Computed values

FeGa3 in P42/mnm; GW (G₀W₀@r2SCAN); calculated E_g: 0.65 eV
K2Cd2O3 in P21/c; GW (G₀W₀@r2SCAN); calculated E_g: 2.29 eV